DFT results

Calculations on one Kr atom in a-ZrO₂ (bottleneck geometry for a single cell: centre to nearest atom of the empty glass 1.68 Å, ring composition 5 Zr and 5 O, shortest guest–glass separation Kr···O 2.55 Å) with rev-vdW-DF2 on r2SCAN+rVV10 geometries (remark: not checked against measurements; a learned potential made the glass; bonds of the glass change; a lower path may be missing) yield an activation energy for permeation, from the gas phase to the top of the easiest path through the glass of 6.44 eV and a percolation barrier for diffusion through the glass, measured from the deepest site of 3.93 eV.

Calculations on one Ar atom in hydrogenated amorphous SiCN with 39 atomic percent hydrogen (simulated as Si₃₆N₂₂C₂₈H₅₄) (in the limiting constriction of one cell, whose centre lies 2.05 Å from the nearest atom of the undistorted network, shortest contact 2.21 Å for Ar···H) with r2SCAN+rVV10 (remark: not checked against measurements; the glass is a bond-switching model) yield an activation energy for permeation, from the gas phase to the top of the easiest path through the glass of 0.60 eV, a percolation barrier for diffusion through the glass, measured from the deepest site of 0.75 eV and a ZPE-corrected minus uncorrected permeation barrier of 0.02 eV.